At the LDA on r2SCAN+rVV10 geometries level, a vacancy of O at the head-to-tail 90° domain wall on (011) in polar orthorhombic (Pca21) Hf0.5Zr0.5O2 (a twin that exchanges b and c, by the operation (a,c,b), cations ordered in planes that alternate along a, charge 0, defect at (0.25, 0.75, 0.75) of the non-polar parent's cell, 3-fold O site, one defect per 75 Å² of wall, wall moving with oxygen staying in its cation tetrahedron) (remark: not checked against measurements; the wall slides freely from some places) shows an overall energy barrier for the domain wall to pass the defect, easier direction of 0.345 eV and an overall barrier to wall passage through the defect, higher-barrier direction of 0.347 eV.
According to PBEsol on r2SCAN+rVV10 geometries, Si substituting for Hf at the 180° domain wall on (010) in ferroelectric orthorhombic (Pca2_1) HfO$_{2}$ (tetragonal pattern maintained, polar layers aligned, -2% biaxial strain orthogonal to the polar axis, defect charge q = 0, located at (0, 0, 0) of the non-polar parent cell, one defect per 52 Å² of wall, oxygen staying within its cation tetrahedron as the wall moves) (remark: not checked against measurements; the wall slides freely from some places; a well on the path isn't counted) has an overall energy barrier for the domain wall to pass the defect, easier direction of 0.770 eV and an overall barrier to wall passage through the defect, higher-barrier direction of 0.772 eV.
At the PBEsol on r2SCAN+rVV10 geometries level, La substituting for Hf at the 180° domain wall on (010) in ferroelectric orthorhombic (Pca2_1) Hf$_{0.5}$Zr$_{0.5}$O$_{2}$ (tetragonal pattern preserved, polar layers aligned, layered cation order alternating along c, ε = -1% biaxial ⊥ polar axis, q = -1, site (0, 0, 0) in the non-polar parent cell, 53 Å² of wall per defect, O kept within its cation tetrahedron during wall motion) (remark: not checked against measurements; the wall slides freely from some places; uncorrected for its images' field, which can attract the wall) shows an overall energy barrier for the domain wall to pass the defect, easier direction of 0.445 eV and an overall barrier to wall passage through the defect, higher-barrier direction of 0.611 eV.